{"compound": "Ag3 Sn1", "space_group": "I4/mmm", "method": "r2SCAN", "wavelength of the reflectance dip [nm]": 580, "dip reflectivity R_dip [%]": 61}
{"compound": "Hf1 Nb1 Ti2", "space_group": "P4/mmm", "method": "r2SCAN", "wavelength of the reflectance dip [nm]": 520, "dip reflectivity R_dip [%]": 47}
{"compound": "Mg1 Ru5 Y6", "space_group": "Immm", "method": "r2SCAN", "wavelength of the reflectance dip [nm]": 450, "dip reflectivity R_dip [%]": 39}
{"compound": "N4 Nb1 Sc1 Ti2", "space_group": "P2/m", "method": "r2SCAN", "wavelength of the reflectance dip [nm]": 420, "dip reflectivity R_dip [%]": 12}
{"compound": "C2 Ca2 Rh1", "space_group": "P-3m1", "method": "r2SCAN", "wavelength of the reflectance dip [nm]": 730, "dip reflectivity R_dip [%]": 22}
{"compound": "Cu1 Li6 Pt2", "space_group": "R-3m", "method": "r2SCAN", "wavelength of the reflectance dip [nm]": 610, "dip reflectivity R_dip [%]": 44}
{"compound": "Y8P3NSe3", "space_group": "R-3m", "method": "r2SCAN", "wavelength of the reflectance dip [nm]": 560, "dip reflectivity R_dip [%]": 19}
{"compound": "MgZn", "space_group": "Pm-3m", "method": "r2SCAN", "wavelength of the reflectance dip [nm]": 520, "dip reflectivity R_dip [%]": 72}